Calculated properties

r²SCAN+rVV10 gives an N atom (in C6H19HfN4; bonded to H, N and Hf; accepting an H bond from O) of the adsorbed product of the step O-Hf(NEtMe)3* + N2H4 → O-Hf(NEtMe)2(NHNH2)* + HNEtMe (earlier: Hf(NEtMe)4 binds at O-H and loses NEtMe as HNEtMe) on α-cristobalite SiO2(101) surface with 4.9 single silanol groups per nm² (adsorbate coverage of 0.61 per nm²) (remark: the product may have lower forms) a bond length N-H of 1.02 Å, a bond length N-N of 1.44 Å, a bond length N-Hf of 2.13 Å, a hydrogen-bond length from H to its acceptor (accepted from O) of 1.94 Å and a height above the adsorbate-free surface's top heavy atom of 1.2 Å.
r²SCAN+rVV10 predicts that a surface N atom (bonded to H and Si, and to Ru of the adsorbate; accepting an H bond from N; 0.1 Å above the adsorbate-free surface's top heavy atom) beside the adsorbed product of the step N-H* + RuCp2 → N-Ru(C5H5)* + CpH on NH2- and NH-covered beta-phase Si3N4(0001) (6.0 and 6.0 per nm², respectively) (adsorbate coverage of 0.67 per nm²) (remark: the product may have lower forms) has a bond length N-H of 1.01 Å, a bond length N-Si of 1.70 Å, a bond length N-Ru (to the adsorbate) of 1.94 Å and a hydrogen-bond length from H to its acceptor (accepted from N) of 2.38 Å.